Relaxed structures from a DFT study of interstitial O near the interface of SiO2 on Si(001)

They can include metastable forms and reference structures, such as a clean host or a free molecule. Learned potentials proposed many of the starting structures, and made any amorphous part.

A periodic cell (H6O87Si166), relaxed in HSE06:
259
Lattice="12.1738 0 0 0 12.1738 0 -0.3008 0.1299 29.8115" pbc="T T T"
O 0.977 8.329 0.038
O 5.981 6.075 0.132
Si 9.374 11.261 0.132
O 3.821 1.373 0.252
Si 2.467 8.96 0.431
O 10.431 10.104 0.504
Si 2.268 0.922 0.567
Si 7.132 10.568 0.649
Si 5.3 1.91 0.722
Si 4.493 5.557 0.657
Si 7.469 6.619 0.692
Si 11.738 7.68 0.66
Si 11.91 3.907 0.765
Si 9.566 3.288 0.925
O 9.878 0.315 1.036
Si 2.325 10.983 1.709
Si 3.525 7.343 1.84
Si 6.12 0.07 1.946
Si 7.21 8.59 1.948
Si 10.914 9.434 1.941
Si 1.119 2.431 1.972
Si 12.108 5.868 2.006
Si 4.827 3.734 2.08
Si 8.418 4.969 2.057
Si 9.662 1.397 2.243
Si 0.519 10.413 3.182
Si 4.179 11.554 3.161
Si 2.925 3.138 3.327
Si 1.773 6.636 3.273
Si 5.331 8.007 3.252
Si 9.044 9.088 3.343
Si 6.645 4.28 3.423
Si 10.252 5.553 3.401
Si 7.806 0.683 3.453
Si 11.586 1.776 3.465
Si 3.549 1.214 4.568
Si 5.991 6.174 4.648
Si 1.126 8.542 4.55
Si 4.752 9.797 4.639
Si 10.877 3.673 4.699
Si 2.367 4.912 4.732
Si 8.442 10.953 4.678
Si 12.124 12.102 4.735
Si 7.202 2.478 4.799
Si 9.65 7.337 4.77
Si 1.783 0.599 6.018
Si 5.329 1.827 6.026
Si 0.52 4.297 6.049
Si 4.202 5.522 6.044
Si 11.522 7.962 6.02
Si 2.929 9.145 5.976
Si 6.594 10.36 6.014
Si 9.065 3.066 6.08
Si 7.797 6.729 6.062
Si 10.259 11.547 6.051
Si 9.666 1.219 7.394
Si 1.141 2.442 7.362
Si 4.77 3.667 7.383
Si 8.423 4.894 7.41
Si 12.096 6.126 7.387
Si 3.562 7.344 7.379
Si 7.197 8.551 7.408
Si 10.871 9.742 7.413
Si 2.353 10.953 7.376
Si 5.983 12.185 7.377
Si 7.821 0.625 8.726
Si 11.494 1.841 8.731
Si 2.948 3.065 8.735
Si 10.263 5.513 8.738
Si 1.746 6.713 8.741
Si 0.521 10.375 8.742
Si 4.167 11.559 8.737
Si 6.595 4.259 8.751
Si 5.382 7.928 8.763
Si 9.034 9.135 8.764
Si 3.549 1.226 10.076
Si 7.226 2.442 10.1
Si 10.895 3.679 10.08
Si 2.358 4.886 10.102
Si 5.978 6.079 10.119
Si 9.622 7.295 10.121
Si 1.111 8.534 10.079
Si 4.777 9.755 10.107
Si 8.429 10.986 10.093
Si -0.09 12.2 10.096
Si 5.381 1.819 11.423
Si 9.066 3.083 11.432
Si 11.461 7.916 11.438
Si 2.936 9.125 11.423
Si 6.602 10.387 11.447
Si 1.727 0.626 11.451
Si 0.548 4.267 11.458
Si 4.16 5.478 11.499
Si 7.803 6.663 11.493
Si 10.253 11.607 11.45
Si 9.67 1.287 12.8
Si 1.151 2.443 12.84
Si 4.793 3.611 12.813
Si -0.066 6.097 12.792
Si 3.515 7.332 12.822
Si 7.175 8.538 12.767
Si 10.826 9.746 12.763
Si 2.321 10.94 12.756
Si 5.982 12.206 12.819
Si 8.454 4.838 12.877
Si 7.821 0.737 14.137
Si 5.351 7.969 14.131
Si 8.975 9.178 14.102
Si 0.497 10.304 14.087
Si 4.128 11.524 14.124
Si 11.475 1.897 14.195
Si 3.014 2.951 14.205
Si 6.597 4.176 14.211
Si 10.329 5.506 14.184
Si 1.712 6.693 14.207
Si 6.002 6.125 15.375
Si 9.682 7.394 15.446
Si 8.364 11.054 15.399
Si -0.121 12.145 15.395
Si 2.43 4.825 15.47
Si 3.57 1.086 15.598
Si 10.899 3.707 15.632
Si 1.058 8.525 15.563
Si 4.763 9.755 15.55
Si 7.138 2.37 15.73
Si 4.356 5.237 16.731
Si 7.89 6.581 16.656
Si 6.442 10.92 16.74
Si 10.266 11.42 16.698
Si 1.747 0.116 16.782
Si 2.822 9.361 16.849
Si 8.86 3.551 16.881
Si 0.674 4.316 16.904
Si 11.245 8.447 16.866
Si 5.517 1.021 16.974
O 8.251 5.056 17.121
H 4.821 3.904 17.212
O 10.728 9.942 17.227
O 2.303 10.84 17.283
O 0.423 5.764 17.605
H 10.017 0.128 17.868
O 7.704 7.588 17.925
O 4.16 6.174 18.047
O 1.088 3.341 18.141
O 6.93 10.178 18.134
O 1.241 0.766 18.187
O 3.052 8.533 18.254
O 9.202 3.117 18.425
O 11.352 7.832 18.372
Si 11.717 6.339 18.831
Si 7.022 8.726 18.84
Si 4.102 7.505 18.922
Si 1.587 2.091 19.026
O 10.372 5.467 18.951
O 5.508 8.254 19.12
Si 4.604 1.298 19.202
O 3.196 2.145 19.235
Si 9.641 4.176 19.58
O 4.327 11.988 19.838
O 5.638 2.087 20.167
O 0.39 6.338 20.187
O 7.879 8.875 20.198
O 0.772 2.032 20.423
O 8.37 4.705 20.402
O 3.682 7.009 20.416
O 10.719 3.446 20.498
H 2.144 10.994 20.668
O 6.035 5.806 20.832
O 10.607 0.914 21.147
O 8.015 1.498 21.1
O 8.766 11.185 21.125
Si 3.477 11.392 21.112
Si 11.533 2.248 21.175
H 2.38 8.01 21.279
Si 6.552 2.042 21.497
Si 7.243 4.966 21.505
Si 4.737 6.465 21.54
Si 8.148 9.752 21.532
Si 9.134 0.478 21.663
Si 0.487 6.969 21.669
O 1.563 8.159 21.768
O 4.216 10.114 21.782
O 6.695 3.549 22.058
O 11.233 7.587 22.071
O 3.371 0.389 22.229
O 6.75 9.921 22.313
O 4.027 5.315 22.411
O 5.196 7.749 22.387
O 9.188 9.07 22.536
O 5.875 1.115 22.649
O 0.827 5.72 22.642
O 11.782 2.71 22.704
Si 5.298 9.332 22.68
O 7.757 5.83 22.772
Si 4.356 1.175 23.231
O 3.926 2.726 23.195
O 9.957 4.602 23.223
Si 10.352 8.233 23.242
O 9.055 0.558 23.278
Si 3.889 4.264 23.631
Si 11.006 3.548 23.85
Si 8.922 5.657 23.878
O 9.668 7.062 24.132
Si 1.093 5.337 24.178
O 11.278 9.127 24.229
O 2.455 4.506 24.313
O 5.066 9.511 24.279
O 11.325 0.267 24.47
Si 9.875 0.958 24.601
O 4.263 0.493 24.704
O -0.089 4.369 24.725
O 5.048 4.547 24.727
O 10.124 2.544 24.751
O 1.175 6.686 25.042
O 1.723 12.02 24.972
O 4.815 7.099 25.195
O 8.358 5.11 25.279
Si 5.466 8.542 25.519
Si 0.246 12.171 25.612
O 7.088 8.497 25.673
Si 3.107 0.123 25.777
Si 11.2 9.379 25.836
O 9.098 0.466 25.907
Si 4.949 5.655 25.901
O 9.617 9.432 26.129
O -0.218 10.754 26.279
Si 1.145 7.385 26.493
O 2.291 8.524 26.538
O 0.336 1.315 26.589
O 11.895 8.148 26.641
Si 8.108 9.281 26.662
O 3.32 11.017 26.734
O 2.926 1.403 26.76
Si 7.746 5.091 26.766
O 3.678 5.271 26.796
O 6.282 5.765 26.791
O 7.495 10.771 26.833
O 4.838 9.007 26.94
O 7.456 3.577 27.224
Si 8.31 12.118 27.195
Si 3.335 9.502 27.287
Si 1.572 1.932 27.481
O 1.76 3.554 27.638
O 1.387 6.21 27.601
O 7.297 1.056 27.756
Si 2.479 5.014 27.833
O 8.739 5.902 27.761
O 8.205 8.502 28.071
Si 7.293 2.524 28.427
O 9.34 11.752 28.384
Si 8.751 7.16 28.812
O 1.284 1.221 28.908
O 3.012 9.42 28.872
H -0.168 4.268 29.166
H 6.044 10.484 29.219
O 5.901 2.587 29.266
O 3.16 5.167 29.296
O 8.562 2.808 29.376
O 10.277 7.413 29.354

A periodic cell (H6O87Si166, charge +1, net moment 1 μB), relaxed in HSE06:
259
Lattice="12.1738 0 0 0 12.1738 0 -0.3008 0.1299 29.8115" pbc="T T T"
O 0.977 8.328 0.045
O 5.98 6.074 0.135
Si 9.38 11.261 0.126
O 3.823 1.376 0.263
Si 2.467 8.96 0.421
O 10.429 10.097 0.503
Si 2.269 0.929 0.559
Si 4.49 5.558 0.648
Si 7.135 10.571 0.64
Si 5.304 1.914 0.717
Si 7.47 6.621 0.683
Si 11.736 7.677 0.654
Si 11.907 3.908 0.76
Si 9.561 3.286 0.923
O 9.888 0.306 1.043
Si 2.326 10.985 1.715
Si 3.526 7.344 1.845
Si 6.123 0.07 1.946
Si 7.209 8.593 1.944
Si 10.911 9.434 1.94
Si 1.115 2.436 1.976
Si 12.108 5.867 2.014
Si 4.826 3.737 2.083
Si 8.416 4.97 2.055
Si 9.662 1.394 2.241
Si 5.333 8.008 3.249
Si 0.519 10.41 3.179
Si 4.182 11.554 3.158
Si 2.926 3.136 3.325
Si 1.774 6.637 3.271
Si 9.043 9.085 3.34
Si 6.646 4.28 3.422
Si 10.25 5.551 3.401
Si 7.806 0.681 3.452
Si 11.584 1.778 3.466
Si 3.552 1.213 4.572
Si 1.128 8.543 4.557
Si 4.753 9.797 4.641
Si 10.875 3.673 4.706
Si 2.363 4.909 4.737
Si 5.989 6.174 4.652
Si 8.444 10.952 4.681
Si 12.125 12.101 4.736
Si 7.204 2.475 4.801
Si 9.648 7.337 4.772
Si 1.783 0.597 6.018
Si 5.331 1.828 6.029
Si 4.202 5.519 6.045
Si 11.521 7.961 6.019
Si 2.931 9.147 5.977
Si 6.594 10.36 6.014
Si 9.063 3.065 6.083
Si 0.519 4.297 6.052
Si 7.797 6.728 6.063
Si 10.259 11.547 6.051
Si 9.666 1.219 7.398
Si 1.14 2.439 7.365
Si 4.769 3.665 7.388
Si 8.421 4.894 7.414
Si 12.093 6.128 7.392
Si 3.561 7.343 7.381
Si 7.197 8.551 7.411
Si 10.872 9.742 7.415
Si 2.355 10.953 7.381
Si 5.985 12.185 7.38
Si 7.82 0.625 8.728
Si 11.493 1.841 8.733
Si 2.948 3.062 8.737
Si 10.263 5.512 8.741
Si 1.747 6.712 8.742
Si 0.521 10.375 8.743
Si 4.167 11.56 8.739
Si 6.595 4.258 8.754
Si 5.382 7.926 8.764
Si 9.034 9.136 8.764
Si 3.55 1.225 10.081
Si 7.225 2.442 10.103
Si 10.894 3.679 10.083
Si 2.356 4.883 10.102
Si 5.977 6.078 10.121
Si 9.62 7.295 10.12
Si 1.111 8.534 10.079
Si 4.777 9.755 10.107
Si 8.43 10.986 10.094
Si -0.09 12.2 10.098
Si 5.381 1.819 11.426
Si 9.067 3.083 11.433
Si 11.46 7.915 11.437
Si 2.934 9.124 11.424
Si 6.601 10.387 11.448
Si 1.726 0.625 11.453
Si 0.549 4.265 11.46
Si 4.161 5.474 11.499
Si 7.804 6.663 11.495
Si 10.251 11.609 11.45
Si 9.669 1.287 12.801
Si 1.151 2.442 12.842
Si 4.792 3.61 12.815
Si -0.068 6.096 12.788
Si 3.516 7.329 12.818
Si 7.172 8.538 12.764
Si 10.826 9.747 12.758
Si 2.321 10.94 12.756
Si 5.982 12.206 12.82
Si 8.453 4.837 12.876
Si 7.82 0.739 14.138
Si 5.351 7.968 14.133
Si 8.975 9.18 14.102
Si 0.493 10.304 14.089
Si 4.126 11.523 14.126
Si 11.473 1.898 14.195
Si 3.014 2.948 14.206
Si 6.599 4.174 14.213
Si 10.331 5.504 14.185
Si 1.713 6.69 14.208
Si 6.001 6.123 15.373
Si 9.681 7.394 15.437
Si 8.362 11.054 15.397
Si -0.123 12.146 15.394
Si 2.431 4.823 15.469
Si 4.761 9.755 15.548
Si 3.572 1.084 15.6
Si 10.9 3.706 15.633
Si 1.056 8.522 15.557
Si 7.135 2.368 15.732
Si 4.357 5.236 16.735
Si 7.89 6.583 16.659
Si 6.44 10.921 16.743
Si 10.263 11.422 16.7
Si 1.745 0.118 16.783
Si 8.86 3.55 16.884
Si 0.675 4.319 16.908
Si 11.241 8.447 16.87
Si 2.819 9.358 16.854
Si 5.516 1.022 16.98
O 8.251 5.056 17.11
H 4.821 3.901 17.212
O 10.729 9.943 17.218
O 2.298 10.838 17.274
O 0.422 5.768 17.6
H 10.012 0.127 17.871
O 7.708 7.591 17.923
O 4.155 6.177 18.042
O 1.089 3.342 18.14
O 6.933 10.178 18.13
O 1.24 0.77 18.183
O 3.048 8.532 18.255
O 9.198 3.116 18.424
O 11.346 7.83 18.371
Si 11.715 6.336 18.832
Si 7.023 8.727 18.843
O 10.371 5.461 18.939
Si 4.101 7.505 18.925
Si 1.587 2.092 19.029
O 5.507 8.255 19.107
Si 4.602 1.299 19.21
O 3.197 2.148 19.229
Si 9.641 4.175 19.582
O 4.323 11.987 19.835
O 5.64 2.088 20.167
O 0.387 6.335 20.185
O 7.878 8.876 20.198
O 0.774 2.032 20.423
O 8.371 4.708 20.399
O 3.684 7.009 20.417
O 10.723 3.446 20.494
H 2.142 10.995 20.671
O 6.035 5.807 20.829
O 10.607 0.914 21.145
O 8.017 1.5 21.096
O 8.766 11.186 21.123
Si 3.475 11.391 21.115
Si 11.534 2.247 21.177
H 2.378 8.015 21.282
Si 6.556 2.043 21.499
Si 7.243 4.968 21.504
Si 4.739 6.465 21.543
Si 8.148 9.754 21.534
Si 9.134 0.478 21.662
Si 0.486 6.969 21.669
O 1.556 8.164 21.76
O 4.216 10.112 21.781
O 6.697 3.551 22.056
O 11.229 7.581 22.07
O 3.374 0.39 22.229
O 6.75 9.923 22.312
O 4.029 5.315 22.412
O 5.197 7.75 22.387
O 9.189 9.071 22.535
O 5.878 1.116 22.649
O 0.833 5.721 22.64
O 11.782 2.711 22.704
Si 5.299 9.333 22.68
O 7.758 5.833 22.769
Si 4.359 1.177 23.232
O 3.927 2.726 23.195
O 9.959 4.604 23.22
Si 10.352 8.232 23.241
O 9.054 0.56 23.276
Si 3.89 4.263 23.632
Si 11.006 3.55 23.849
Si 8.924 5.66 23.874
O 9.667 7.064 24.134
Si 1.096 5.337 24.176
O 11.281 9.126 24.227
O 2.458 4.508 24.317
O 5.067 9.511 24.28
O 11.324 0.268 24.47
Si 9.874 0.961 24.598
O 4.266 0.494 24.705
O -0.088 4.371 24.724
O 5.05 4.546 24.729
O 10.124 2.547 24.751
O 1.177 6.688 25.041
O 1.724 12.024 24.971
O 4.817 7.099 25.199
O 8.358 5.11 25.275
Si 5.468 8.543 25.519
Si 0.246 12.171 25.608
O 7.089 8.496 25.675
Si 3.108 0.126 25.775
Si 11.203 9.38 25.832
O 9.096 0.47 25.905
Si 4.952 5.655 25.901
O 9.619 9.434 26.128
O -0.216 10.754 26.278
Si 1.144 7.387 26.489
O 2.29 8.527 26.539
O 0.334 1.315 26.589
O 11.895 8.15 26.642
Si 8.111 9.281 26.658
O 3.319 11.022 26.738
O 2.927 1.406 26.761
Si 7.747 5.088 26.759
O 3.683 5.271 26.802
O 6.283 5.761 26.795
O 7.497 10.769 26.839
O 4.84 9.01 26.941
O 7.46 3.574 27.221
Si 8.313 12.118 27.191
Si 3.336 9.505 27.281
Si 1.571 1.936 27.473
O 1.756 3.557 27.639
O 1.388 6.215 27.602
O 7.297 1.051 27.763
Si 2.477 5.017 27.827
O 8.741 5.895 27.76
O 8.21 8.501 28.07
Si 7.294 2.522 28.42
O 9.346 11.757 28.383
Si 8.752 7.157 28.802
O 1.285 1.23 28.907
O 3.013 9.422 28.871
H -0.163 4.269 29.165
H 6.04 10.487 29.216
O 5.903 2.59 29.265
O 3.153 5.168 29.298
O 8.56 2.805 29.378
O 10.277 7.404 29.356
